DFT results

We ran r²SCAN on Nb2ReOs (Fm-3m) and found that its volume is 16.1 Å³ per atom. When Y2FeAl8 (P4/mmm) is calculated with r²SCAN, the largest atomic moment is 1.67 μB, the magnetisation is 0.00 T, the size of the spin polarisation at Fermi level is 0.00 % and the lead of parallel spins over the best other order is -113 meV per magnetic atom. When the Oᵢ defect in InGa₂AlO₆ (C2/c) is calculated with r²SCAN, against HSE06's band edges, the defect's donor level, below the conduction-band bottom is 2.96 eV, the defect's acceptor level, above the valence-band top is 2.75 eV and the defect's deepest level, from the nearer band edge is 1.09 eV. When the (112) surface of CsTaN₂ (I-42d) is calculated with r²SCAN (remark: may be polar), the surface energy is 1.57 J/m². When thorium sesquisulfide (Th₂S₃) (Pnma) is calculated with r²SCAN+rVV10 (remark: the magnetic order is undecided), the net magnetic moment is 0.06 μB per atom. When β-potassium bismuth sulfide is calculated with HSE06 with spin-orbit coupling, the excess of the least direct gap over the band gap by HSE06 with spin-orbit coupling is 0.34 eV and the narrowing of HSE06's band gap by spin-orbit coupling is 0.58 eV. When Ta11ReSi24 (C2) is calculated with r²SCAN, the formation energy is -0.44 eV per atom. When the (011) surface of Ta₂V₃Si₃ (Ibam) is calculated with r²SCAN, the surface energy is 2.39 J/m².